Calculated properties

1. ZrTi2Co6Sn3 (Immm): r²SCAN density of electronic states g(E) within roughly 0.4 eV on either side of the Fermi level 0.256 states/eV per atom, spin polarization around the Fermi energy 63.75 %, max. Γ phonon freq. (computed cell) 260.3 cm⁻¹, largest local spin magnetic moment μ_spin 1.257 Bohr magnetons, ZrCo₂Sn–TiCo₂Sn mixing energy (Fm3̄m endmembers as reference) 9.868 meV/atom
2. CoHfInNi (I4̄m2): GGA-PBEsol density of electronic states g(E) within roughly 0.4 eV on either side of the Fermi level 0.827 states/eV per atom, largest local spin magnetic moment μ_spin 0.000 Bohr magnetons
3. KBe4As3 (P4/mmm): r²SCAN hole effective mass (harmonic mean over directions) 0.285 m0
4. LaN₂Zr (R3̄m), at the lattice parameters of YZrN₂: optB86b-vdW density of electronic states g(E) within roughly 0.2 eV on either side of the Fermi level 0.233 states/eV per atom, Fermi velocity averaged over the Fermi surface 8.067 10⁵ m/s
5. Hg₅S₂Te₃ (Imm2): GGA-PBEsol incompressibility 46 GPa
6. Pd₃SrZn₂ (P6/mmm): AM05 V/N 17.8 Å³ per atom
7. As₃Au₄Ba₂Ca₂P (Cm): r²SCAN (remark: without LO-TO splitting) highest Γ-point phonon frequency 262 cm⁻¹
8. Ir₃Mn (Pm3̄m): GGA-PBEsol softest optical mode frequency at q = 0 (negative if unstable) 120.7 cm⁻¹